Calculated properties

We ran mBEEF on Cs2NaInI4 (P2/m) and found that its ΔEf is -1.4 eV/atom.
When Zn2PdBaSi (I4mm, tetragonal) is calculated with AM05, the ΔEf is -0.4 eV/atom.
When GaInCu2Te4 (I-4, tetragonal) is calculated with GAM, the ΔEf is -0.2 eV/atom.
We ran HSE06+D3(BJ) on Cu2TeI5Br (P1, triclinic) and found that its ΔEf is -0.5 eV/atom.